Calculations on tetragonal ZrNb5Ir2 (P-4m2) with DFT-LDA yield a D(E) averaged from about 0.4 eV below to about 0.4 eV above EF of 0.737 states/eV per atom. With HSE06 hybrid DFT, we obtain for the orthorhombic Cd3Zn2Se2Te3 (100) surface (Imm2) (film thickness 8.7 Å) a CBM depth below vacuum of 3.6 eV. Calculations on the rhombohedral Pd2Ni3 (10-11) surface (R-3m) (film thickness 4.5 Å) with DFT (PBEsol) yield a D(E) averaged from about 0.2 eV below to about 0.2 eV above EF of 1.900 states/eV per atom, a degree of spin polarisation around EF of -62.34 % and a largest local magnetic moment (spin contribution) of 0.836 μB. Calculations on rhombohedral BaSnF6 (R-3m) with mBEEF yield a volume per atom of 16 A^3/atom. Calculations on a neutral H interstitial in Sc2TiMnSi2 (P-4m2) (24-atom cell) with PBEsol+DMFT yield a maximum dynamically screened moment of a d shell in the paramagnetic state of 1.017 μB and a maximum short-time (τ = 0) d-shell moment of 2.228 μB. Calculations on the point defect Bi_Te in tetragonal Ga2Se2Te (I41md) (substitution level 1/6) with HSE06 hybrid DFT yield a substitution energy E_sub of 1.3 eV. With r2SCAN meta-GGA, we obtain for the point defect Hf_Al in orthorhombic AgAlO2 (Pna21) (substitution level 1/8) an a-axis length of 5.486 Å, a lattice parameter b of 7.020 Å, a unit-cell edge length c of 5.503 Å, an average distance from the impurity site to the 4 nearest atoms of 1.950 Å and a ΔV/V (per-atom volumes) of 4.037 %. Calculations on the neutral point defect H_i in monoclinic Zr2Ta2WC5 (C2/m) (30-atom cell, chemical potentials of the pure elements) with HSE06 hybrid DFT (remark: doubtful: it includes the strain energy of another functional's geometry) yield a ΔEf of 1.9 eV.